DFT results

We ran DFT (PBEsol) on RuLaN2 (space group P4/mmm) and found that its formation energy is -0.83 eV per atom.
We ran DFT (PBEsol) on Co2ScGe2 (space group I4/mmm) and found that its formation energy is -0.59 eV per atom.
When In2BeF4 (space group Pnma) is calculated with DFT (r2SCAN), the formation energy is -2.55 eV per atom.
We ran r2SCAN+rVV10 on HfMnAg2S4 (space group Pm) and found that its formation energy is -0.96 eV per atom.
When HfCd2Cl6 (space group P-1) is calculated with HSE06+D3, the formation energy is -1.54 eV per atom.
When Ba2Si2TeO8 (space group P4bm) is calculated with DFT (r2SCAN), the formation energy is -2.72 eV per atom.
We ran r2SCAN+rVV10 on indium(III) iodide (space group P2_1/c) and found that its formation energy is -0.58 eV per atom. Experiment gives it a formation enthalpy of -230 kJ/mol (298 K).
We ran hybrid DFT (HSE06) on K3NaS4O6 (space group P-3m1) and found that its formation energy is -1.54 eV per atom.
We ran r2SCAN+rVV10 on Na2As2SeS3 (space group P1) and found that its formation energy is -0.70 eV per atom.
When VOsP (space group Pnma) is calculated with DFT (r2SCAN), the formation energy is -0.63 eV per atom.
We ran r2SCAN+D4 on ordered Hf0.5Ti0.5Cl2 (space group P1) and found that its formation energy is -1.82 eV per atom.
When Bi2PbAgNa4 (space group Pm) is calculated with r2SCAN+rVV10, the formation energy is -0.30 eV per atom.